Simulation summary

At the r2SCAN on HSE06 geometries level, the Ga<sub>Zr</sub>–La<sub>Zr</sub> pair in monoclinic zirconia (charge -1, spin 1/2, about C1 symmetry, nucleus: Zr with 7 O at 2.02 to 2.34 Å, 2.14 Å from the atom with the most spin) (remark: this charge is never the stable one; the isotropic part lacks core polarization; in a test radical the isotropic part was over 25% off the all-electron value) shows an axial ⁹¹Zr hyperfine coupling b (A∥ = a + 2b) of -1.10 MHz.